Simulation summary

hexagonal ZnS [P63mc], +3% biaxial strain in (0001), no Poisson relaxation
functional: PET-OMat-S (machine-learned potential)
energy relative to the unstrained cell: 17.97 meV/atom
mean in-plane stress, positive in tension: 4.421 GPa

trigonal Cd3Zn3Se5Te [P3m1], -0.8% (0001) biaxial strain
functional: PET-MAD-S 1.6 (machine-learned potential)
energy relative to the unstrained cell: 0.982 meV/atom
mean in-plane stress, positive in tension: -0.745 GPa

Ni2GeS4 [Fd-3m], +3% biaxial strain in the (001) plane
functional: PBEsol
remark: doubtful
energy relative to the unstrained cell: 6.636 meV/atom

rock-salt SnTe [Fm-3m], -2.4% uniaxial strain along [001], other dimensions held
functional: HSE06
energy relative to the unstrained cell: 9.005 meV/atom
uniaxial stress, positive in tension: -6.882 GPa

monoclinic CsKTi2O12I2 [C2], +1.6% (001) biaxial strain
functional: PBEsol
energy relative to the unstrained cell: 1.491 meV/atom
mean in-plane stress, positive in tension: 0.996 GPa

monoclinic C4H10N4O2 [P21/c], +5.4% shear deformation between [010] and [001]
functional: rVV10
energy relative to the unstrained cell: 0.664 meV/atom
shear stress: 0.487 GPa

Ti8SnGeN4O2 [Imm2], -1.2% biaxial strain in the (001) plane
functional: PET-MAD-S 1.6 (machine-learned potential)
energy relative to the unstrained cell: 3.097 meV/atom
mean in-plane stress, positive in tension: -3.748 GPa

rhombohedral Lu2CCl2 [R-3m], uniaxial ε_[1-100] = +2%, ε⊥ = 0
functional: r²SCAN+D3(BJ)
energy relative to the unstrained cell: 3.635 meV/atom
uniaxial stress, positive in tension: 3.197 GPa

monoclinic Cs4CdZnGe2 [C2/m], +3% (001) biaxial strain
functional: PBEsol
energy relative to the unstrained cell: 4.411 meV/atom
mean in-plane stress, positive in tension: 0.599 GPa

brookite TiO2 [Pbca], +3.6% shear strain between [001] and [100]
functional: SevenNet-l3i5+D3(BJ) (machine-learned potential)
energy relative to the unstrained cell: 4.026 meV/atom
shear stress: 3.306 GPa

tetragonal Mo2Ni [I4/mcm], +1.6% biaxial strain in (001), no Poisson relaxation
functional: EAM (force field)
energy relative to the unstrained cell: 13.29 meV/atom
mean in-plane stress, positive in tension: 9.056 GPa

BaSrZr2O6 [Amm2], +2% biaxial strain in the (100) plane, other dimensions held
functional: rigid-ion Morse (force field)
remark: doubtful
energy relative to the unstrained cell: 15.58 meV/atom
mean in-plane stress, positive in tension: 8.041 GPa

monoclinic AlNbO4 [C2/m], uniaxial ε_[010] = +1.5%, ε⊥ = 0
functional: PBEsol
energy relative to the unstrained cell: 2.733 meV/atom
uniaxial stress, positive in tension: 4.881 GPa

scheelite-type ScVO4 [I41/a], +0.5% biaxial strain in the (001) plane
functional: r2SCAN
energy relative to the unstrained cell: 0.474 meV/atom
mean in-plane stress, positive in tension: 1.731 GPa

L12 Ni3Si, +1% (110) biaxial strain
functional: GFN1-xTB (tight binding)
energy relative to the unstrained cell: 1.058 meV/atom
mean in-plane stress, positive in tension: 0.721 GPa

cubic CdO [Fm-3m], +0.75% strain applied along the [001] axis
functional: PET-OMAD-S (machine-learned potential)
energy relative to the unstrained cell: 0.296 meV/atom
uniaxial stress, positive in tension: 0.961 GPa

triclinic Ta3NbO10 [P1], -1.5% strain applied along the [100] axis
functional: PET-OMat-S+D3(BJ) (machine-learned potential)
energy relative to the unstrained cell: 1.292 meV/atom
uniaxial stress, positive in tension: -2.315 GPa

TiNb4C4 [I4/m], +2% uniaxial strain along [110], other dimensions held
functional: PET-MAD-S 1.6 (machine-learned potential)
energy relative to the unstrained cell: 5.765 meV/atom
uniaxial stress, positive in tension: 7.505 GPa

tetragonal Mg2SnS4 [I-42m], +3.6% (100) biaxial strain
functional: LDA
energy relative to the unstrained cell: 5.715 meV/atom
mean in-plane stress, positive in tension: 0.983 GPa

orthorhombic RhSbS [Pmn21], -0.75% strain applied along the [100] axis
functional: MACE-MPA-0 (machine-learned potential)
energy relative to the unstrained cell: 0.366 meV/atom
uniaxial stress, positive in tension: -0.792 GPa

rhombohedral Ta2WB6 [R-3m], +1% strain applied along the [11-20] axis
functional: PET-OMat-S (machine-learned potential)
energy relative to the unstrained cell: 1.238 meV/atom
uniaxial stress, positive in tension: 4.420 GPa

monoclinic Rb2PuO2Cl4 [C2/m], +1.6% (001) biaxial strain
functional: CHGNet 0.3.0 (machine-learned potential)
energy relative to the unstrained cell: 0.933 meV/atom
mean in-plane stress, positive in tension: 0.298 GPa

Ba2PbTiO6 [Fm-3m], +2% biaxial strain in the (001) plane
functional: PBEsol
energy relative to the unstrained cell: 9.309 meV/atom
mean in-plane stress, positive in tension: 5.384 GPa

Ti3InN [Pm-3m], +2% biaxial strain in the (001) plane, other dimensions held
functional: PBEsol
energy relative to the unstrained cell: 10.82 meV/atom
mean in-plane stress, positive in tension: 6.104 GPa